Within DFT (r2SCAN), Ga3Fe (space group P42/mnm) is found to have a shear modulus μ of 75 GPa and a modulus of elasticity in tension of 186 GPa.
Within DFT (r2SCAN), CoMg3Sc4 (space group P4/mmm) is found to have a shear modulus μ of 35 GPa and a modulus of elasticity in tension of 86 GPa.
Within DFT (r2SCAN), In3Pt2Sc3 (space group P-62m) is found to have a shear modulus μ of 47 GPa and a modulus of elasticity in tension of 122 GPa.
Within DFT (r2SCAN), SnNa2 (space group Cmcm) is found to have a shear modulus μ of 13 GPa and a modulus of elasticity in tension of 33 GPa.